DFT results

Calculations on a neutral tungsten-site vacancy (VW) (site 3 of 3) in W2Se3Te (P-6m2) (36-atom cell) with DFT-LDA yield a total magnetic moment per cell of 0.000 Bohr magnetons and a largest atomic spin magnetic moment of 0.000 Bohr magnetons. Calculations on As substituting for S in Mg2OS (Pmmn) (1 in 8) with r²SCAN yield a total magnetic moment per cell of 1 Bohr magnetons and a largest atomic spin magnetic moment of 0.394 Bohr magnetons. Calculations on silver at the silicon position (AgSi) (site 1 of 2) in alpha-silicon nitride (P31c) (1 in 24) with DFT-LDA yield a total magnetic moment per cell of 1.001 Bohr magnetons and a largest atomic spin magnetic moment of 0.225 Bohr magnetons. Calculations on a neutral Mo interstitial in Fr2MoOCl5 (I4mm) (36-atom cell) with r²SCAN+rVV10 (remark: doubtful: the moment doesn't fit the electron count, so bands are partly filled on this k-mesh) yield a total magnetic moment per cell of 6.136 Bohr magnetons and a largest atomic spin magnetic moment of 1.971 Bohr magnetons. Calculations on a neutral magnesium-site vacancy (VMg) (site 2 of 2) in Mg3Zn4O7 (C2) (28-atom cell) with AM05 yield a total magnetic moment per cell of 2 Bohr magnetons and a largest atomic spin magnetic moment of 0.302 Bohr magnetons. With vdW-DF2, we obtain for tantalum at the molybdenum position (TaMo) in monoclinic double perovskite Sr2CaMoO6 (1 in 4) a total magnetic moment per cell of 1 Bohr magnetons and a largest atomic spin magnetic moment of 0.178 Bohr magnetons. With HSE06+D3(BJ), we obtain for a neutral indium-site vacancy (VIn) (site 1 of 5) in In5GaTeSe5 (P3m1) (36-atom cell) (remark: doubtful) a total magnetic moment per cell of 0.000 Bohr magnetons and a largest atomic spin magnetic moment of 0.000 Bohr magnetons. Calculations on a neutral Zn vacancy (site 5 of 6) in Zn2STe (Cm) (36-atom cell) with BEEF-vdW (remark: doubtful: the moment doesn't fit the electron count, so bands are partly filled on this k-mesh) yield a total magnetic moment per cell of 0.703 Bohr magnetons and a largest atomic spin magnetic moment of 0.063 Bohr magnetons. With GAM, we obtain for zinc at the tantalum position (ZnTa) in trirutile-type nickel tantalate (1 in 8) (remark: doubtful: the moment doesn't fit the electron count, so bands are partly filled on this k-mesh) a total magnetic moment per cell of 5.402 Bohr magnetons and a largest atomic spin magnetic moment of 1.585 Bohr magnetons. With r²SCAN+rVV10, we obtain for selenium at the bromine position (SeBr) in Sr2TeBr2 (P-3m1) (1 in 12) a total magnetic moment per cell of 1 Bohr magnetons and a largest atomic spin magnetic moment of 0.416 Bohr magnetons. Calculations on niobium at the tungsten position (NbW) in Na2WO4 (disodium tungstate) (I41/amd) (1 in 4) with r²SCAN yield a total magnetic moment per cell of 1 Bohr magnetons and a largest atomic spin magnetic moment of 0.201 Bohr magnetons. With r²SCAN, we obtain for copper at the nickel position (CuNi) in PdNiF6 (R-3) (1 in 4) a total magnetic moment per cell of 7 Bohr magnetons and a largest atomic spin magnetic moment of 1.706 Bohr magnetons. Calculations on silver at the calcium position (AgCa) in Ca2SnO4 (calcium orthostannate) (Pbam) (1 in 8) with r²SCAN yield a total magnetic moment per cell of 1 Bohr magnetons and a largest atomic spin magnetic moment of 0.428 Bohr magnetons. With GGA-PBEsol, we obtain for a neutral hydrogen-site vacancy (VH) in LaOH (R-3m) (24-atom cell) a total magnetic moment per cell of 1 Bohr magnetons and a largest atomic spin magnetic moment of 0.050 Bohr magnetons. Calculations on neutral carbon in an interstitial position (C_i) in Ir5Co4 (I4/mmm) (27-atom cell) with HSE (remark: not the ground state) yield a total magnetic moment per cell of 26.38 Bohr magnetons and a largest atomic spin magnetic moment of 2.160 Bohr magnetons. Calculations on a neutral tin-site vacancy (VSn) in Fe3GaSn2 (P6/mmm) (36-atom cell) with GGA-PBEsol yield a total magnetic moment per cell of 0.000 Bohr magnetons and a largest atomic spin magnetic moment of 1.950 Bohr magnetons.